According to HSE06 ΔSCF on r²SCAN+rVV10 geometries, a surface Y atom (bonded to 5 O, and to 2 C of the adsorbate; 1.6 Å below the adsorbate-free surface's top heavy atom) beside the adsorbed product of the step OH* + aniline → NHPh* + H2O on hydroxylated bixbyite Y2O3(111), with 3.1 bridging OH per nm² (coverage 0.52 per nm²) (remark: its lab check passed, but had no case like this; the product may have lower forms; less sure for a transition metal in a compound) has an Y 3d5/2 core-level shift with respect to the substrate line of 0.22 eV.